DFT results

formula & space group & theory & remark & mixing enthalpy with respect to C222 In$_{3}$Ga$_{3}$P$_{2}$Sb$_{4}$ and C222 In$_{3}$Ga$_{3}$P$_{2}$As$_{4}$ [meV atom⁻¹] \\
\hline
In$_{3}$Ga$_{3}$P$_{2}$SbAs$_{3}$ & P1 & HSE06 hybrid DFT & doubtful: it includes the strain energy of another functional's geometry & 8.894 \\
In$_{3}$Ga$_{3}$P$_{2}$Sb$_{2}$As$_{2}$ & C2 & DFT (PBEsol) & - & 5.990 \\